At the PBEsol on rescaled r2SCAN geometries level, the substitutional-interstitial Si-C pair (Si on the Cu site) in Cu (space group Fm-3m) (108-site supercell) (remark: not checked against measurements; only an order of magnitude, with no vibrational entropy) shows a log10 of the equilibrium pairing constant (the pairs' concentration over the product of the lone atoms', all per host atom, in dilute solution at 100 °C) of 1.9 and a log10 of the equilibrium pairing constant (the pairs' concentration over the product of the lone atoms', all per host atom, in dilute solution at 400 °C) of 1.7.
According to r2SCAN meta-GGA, the defect pair of interstitial nitrogen and off-center fluorine substituting for aluminum in Al (space group Fm-3m) (108-site supercell) (remark: not checked against measurements; may include binding to the vacancy beside F; the interaction reaches far, so further shells and periodic images may matter; only an order of magnitude, with no vibrational entropy) has a log10 of the equilibrium pairing constant (the pairs' concentration over the product of the lone atoms', all per host atom, in dilute solution at 100 °C) of 5.7 and a log10 of the equilibrium pairing constant (the pairs' concentration over the product of the lone atoms', all per host atom, in dilute solution at 400 °C) of 3.5.